DFT results

Task: estimate the DFT-r2SCAN result for AgGa3 (Pmm2, #25).
Answer: hyperbolic window width 0.00 eV and average interband contribution to Im(ε) in the 800–2500 nm range 62